When diffusion of the interstitial Cu along the Σ13 (510)[001] symmetric tilt grain boundary in rock-salt TiN is calculated with PBEsol (remark: not checked against measurements), the defect segregation energy, E_seg, from the TiN bulk to the boundary (negative for attraction) is -7.40 eV.